crystal	space group	system	functional	result
ordered InP0.5Sb0.5	Cm, no. 8	-	LDA	DOS near E_F (about ±0.2 eV) 0.412 states/eV per atom
LaI2	-	sheet	PBEsol	DOS near E_F (about ±0.2 eV) 0.371 states/eV per atom
TiTaNbMo3	Cmm2	+1.5% shear strain between [001] and [010]	r2SCAN	DOS near E_F (about ±0.2 eV) 0.917 states/eV per atom; energy difference ΔE with respect to the unstrained lattice 0.955 meV/atom; shear stress σ_s 1.250 GPa
IrAl3	R-3m, no. 166	uniaxially strained by -1.6% along [1-100]	PBEsol	DOS near E_F (about ±0.2 eV) 0.387 states/eV per atom; energy difference ΔE with respect to the unstrained lattice 2.348 meV/atom; stress along the uniaxial loading direction (positive for tension) -3.071 GPa